Simulation summary

crystal; system; method; remark; result
amorphous HfO2 with 6.7 OH per nm²; "reaction BuPO3H2 → O2P(OH)Bu* + H* (by O-H scission; BuPO3H2 = butylphosphonic acid), 1.19 nm² cell"; r²SCAN+rVV10; one patch of a glass that a learned potential made; "H–O separation at the saddle point for the bond that forms 1.31 Å; O–Hf separation at the saddle point for the bond that forms 2.16 Å; dTS(O–H) of the bond cleaved in the reaction 1.13 Å; lower bound on the imaginary frequency of the transition state 138 cm⁻¹"
hydroxylated (101) surface of α-cristobalite SiO2, 4.9 OH nm⁻², all single silanols; reaction O-H* + SiMe3(OMe) → O-SiMe3* + MeOH (first ligand exchange), 1.63 nm² cell; r²SCAN+rVV10; -; "R(H-O) in the transition-state geometry, new bond 1.00 Å; R(Si-O) in the transition-state geometry, new bond 2.15 Å; d(O–H) at the TS (bond cleaved) 1.68 Å; d(Si–O) at the TS (bond cleaved) 1.83 Å; lower bound on the imaginary frequency of the transition state 163 cm⁻¹"
amorphous Al2O3 with 7.2 OH/nm²; reaction OH* + triazole → C2H2N3* + H2O (triazole = 1,2,4-triazole), 1.11 nm² cell; r²SCAN+rVV10; "one patch of a glass that a learned potential made; other bonds change too; the slab has a lower form"; "H–O separation at the saddle point for the bond that forms 1.00 Å; Al–N separation at the saddle point for the bond that forms 2.73 Å; dTS(N–H) of the bond cleaved in the reaction 1.79 Å; dTS(Al–O) of the bond cleaved in the reaction 1.90 Å; lower bound on the imaginary frequency of the transition state 67 cm⁻¹; ZPE contribution to the energy of the transition state measured from the separated reactants 0.08 eV"
Cu2O(100) with 5.6 bridging OH per nm² (a model of copper's native oxide); reaction OH* + H2 → H* + H2O, 1.43 nm² cell; r²SCAN+rVV10; -; "H–O separation at the saddle point for the bond that forms 1.52 Å; Cu–H separation at the saddle point for the bond that forms 1.60 Å; transition-state distance of the cleaved H-H bond 0.88 Å; Cu-O interatomic distance at the TS geometry (shorter of two bonds broken in the reaction) 1.82 Å; longer of the two scissile Cu–O bond lengths in the TS geometry 2.47 Å; lower bound on the imaginary frequency of the transition state 331 cm⁻¹"